Computed values

Ba₃MgSr₆ [#11] by r2SCAN meta-GGA -> net spin moment 0.0 μB per atom
LiPuNb2N4 [P2/m] by r2SCAN meta-GGA -> net spin moment 0.0 μB per atom
W2Mn3Co [R-3m] by r2SCAN meta-GGA -> net spin moment 0.4 μB per atom
B₄Mn₄Sc [#86] by r2SCAN meta-GGA -> net spin moment 0.6 μB per atom